Calculated properties

Formula  Symmetry  System  Method  Remark  Result
AbC CaB-stacked HfSSe on HfS2, with HfSSe ordered Se-Hf-S from the bottom  -  stacking listed bottom to top, anions in uppercase, layers strained to a common in-plane lattice constant  rev-vdW-DF2  not checked against measurements  electrostatic potential difference (vacuum above minus vacuum below) 33.2 mV
amorphous In-Ga-Zn oxide (In:Ga:Zn = 1:2:1)  -  Ga atom (with a share of the trapped electrons; neighbours O at 1.90, 1.93, 2.12 and 2.31 Å; nearest metal Ga at 2.70 Å; 1.53 Å from the defect) at an O vacancy (charge 0; the missing O was bonded to 1 In and 2 Ga; nearest metals Ga at 1.5 Å, Ga at 1.6 Å, In at 2.3 Å, Zn at 2.9 Å and Zn at 2.9 Å)  LAK ΔSCF on r2SCAN geometries  not checked against measurements; a learned potential made the glass  Ga 2p chemical shift in binding energy, referenced to the average of all Ga sites in the defect-free film -0.29 eV
gaseous Sb(tBu)Cl2  -  name: (tert-butyl)dichloroantimony  ωB97X-D3(BJ)  -  zero-point vibrational energy 3.389 eV
Ru (elemental ruthenium)  No. 194  cleavage fracture on a (0001) plane decorated with Pd_Ru substitutional defects, Γ_Pd = 3.95 nm⁻² (1 per 4 primitive 2D cells), cell charge q = 0, cleaved between atomic planes spaced by 2.13 Å  r2SCAN+rVV10 on r2SCAN geometries  not checked against measurements  relaxed work of separation W_sep (both surfaces combined) 5.94 J/m²
gas-phase formation of Ti(PH2)Br3 and HBr from TiBr4 and PH3 by protonolysis  -  -  PBE0-D3(BJ)//ωB97X-D3(BJ)  the same calculation in ωB97M-V missed its lab check on transition metals' reaction enthalpies  ΔH of reaction at 298 K 113.9 kJ mol⁻¹
zinc-blende ZnS  No. 216  vacancy-silver pair (Va_Zn–Ag_Zn), ground-state configuration in each charge state  DD-r2SCAN  not checked against measurements  lowest principal value of the defect elastic dipole, q = -1, Fermi energy at the valence-band maximum (expansion positive) -5.6 eV; second-largest principal value of the elastic dipole tensor Pij at q = -1 with the Fermi level at the valence band edge (positive sign for expansion) 3.9 eV; largest principal value of the elastic dipole tensor in charge state -1 with the Fermi level at the VBM (positive for lattice expansion) 4.6 eV
8-formula-unit BaTiO3 perovskite supercell with 1 Zn substituted for Ba  -  fully optimized at 0 GPa, P4mm space group  r2SCAN+rVV10  not checked against measurements  maximum atomic displacement of O relative to its ideal position 0.09 angstrom
monoclinic hafnium(IV) oxide  -  hydrogen-niobium pair (H_i–Nb_Hf), charge +1, spin 1/2, about C1 symmetry, nucleus: Hf with 7 O at 2.04 to 2.24 Å, 3.52 Å from the atom with the most spin  DD-PBE0 on HSE06 geometries  -  spin density integrated over the atom's Voronoi cell 0.003 electrons
HfZrO4  Pc  Al on Hf's site next to Ti on Hf's site, polar orthorhombic phase, Hf and Zr in alternate (001) planes, charge 0, spin 1/2, about C1 symmetry, nucleus: Al with 6 O at 1.87 to 2.02 Å, part of the defect, 1.87 Å from the atom with the most spin  r2SCAN on HSE06 geometries  a lower, rearranged state exists  quadrupole coupling constant CQ(²⁷Al) -5.14 MHz; spin density integrated over the atom's Voronoi cell -0.009 electrons
gallium zinc oxide (amorphous, 1 Ga per 1 Zn)  -  O atom (bonded to 1 Ga and 3 Zn; 3.43 Å from the defect) at an O vacancy (charge 0; the missing O was bonded to 1 Ga and 2 Zn; nearest metals Ga at 1.5 Å, Zn at 1.6 Å, Zn at 1.7 Å, Zn at 3.5 Å and Zn at 3.6 Å)  DFT (r2SCAN)  such values missed their lab check; a learned potential made the glass  nuclear quadrupole coupling constant C_Q of ¹⁷O -4.72 MHz; asymmetry ηQ of the quadrupole coupling tensor 0.82
amorphous InGaZnO_x (In/Ga/Zn molar ratio 5/1/3)  -  Zn atom (neighbours O at 1.92, 1.95 and 1.98 Å; H at 1.77 Å; nearest metal In at 2.98 Å; 1.76 Å from the defect) at an O vacancy holding one H (charge -1; as H on metal; the missing O was bonded to 4 In; nearest metals In at 1.7 Å, In at 1.8 Å, In at 2.2 Å, In at 2.4 Å and Zn at 3.2 Å)  HSE06 on r2SCAN geometries  such values missed their lab check; a learned potential made the glass; it may ionize in a larger cell; metals trap two of the electrons, and in HSE06 such forms are almost never as stable as charge +1  C_Q (e²qQ/h) of ⁶⁷Zn 19.3 MHz; asymmetry ηQ of the quadrupole coupling tensor 0.06
interstitial O near the interface of amorphous Al2O3 on bixbyite In2O3(001)  -  7.5 Å into the bixbyite In2O3 from interface 1, bonded to 1 In + 2 O at charge +2, bonded to 4 In at charge -2  HISS  one site in one model; a metastable level in HSE06; the defect moves or rebonds away from this site; its depth differs with its charge; the same calculation in HSE06 missed its lab check  0/-1 thermodynamic transition level with respect to the VBM of bixbyite In2O3 3.52 eV; -1/-2 thermodynamic transition level with respect to the VBM of bixbyite In2O3 2.40 eV
S diffusion along the coherent interface of Cu(111) with two sheets of h-BN  -  matched at 1:1 surface cells, rotated by 0°, BN strained by 0.7% and 0.7%  RPBE+D4  the same calculation in r2SCAN missed its lab check; an idealized interface  excess energy of S on a substitutional site over the most favorable S configuration there 0.00 eV; energy difference between the substitutional S–vacancy pair on Cu sites and the most stable state of S there 0.80 eV; energy of the S interstitial/interstitialcy relative to the lowest-energy S configuration there 1.37 eV
α-diarsenic triselenide  -  interstitial nickel atom, under the most favourable growth conditions for the dopant, Δμ_Ni = -0.76 eV relative to the elemental phase  r2SCAN+rVV10 with HSE06 band edges  a lower state may be missing; not checked against measurements  formation energy with the Fermi level at midgap 1.00 eV
MgF2(110)  -  ligand transfer F* + SiCl3(CH3) → Cl* + SiFCl2(CH3), which hands Cl to a top Mg atom (originally bonded to 5 F), 1.58 nm² cell  RPBE//r2SCAN+rVV10  r2SCAN+rVV10 missed its lab check on barriers; a more strongly bound state lies off this path  overall energy barrier, desorption included (largest energy rise from any state to any later state) 0.96 eV
gaseous AsCl2(SH)  -  name: dichloro(sulfanyl)arsine  binary-encounter-Bethe (BEB) theory on G0W0 levels//ωB97X-D3(BJ)  not checked against measurements  total ionization cross section at an incident electron energy of 12 eV 0.557 Å²; total ionization cross section at an incident electron energy of 15 eV 2.66 Å²; total ionization cross section at an incident electron energy of 20 eV 6.42 Å²; total ionization cross section at an incident electron energy of 30 eV 11.2 Å²; total ionization cross section at an incident electron energy of 50 eV 14.6 Å²; total ionization cross section at an incident electron energy of 70 eV 14.9 Å²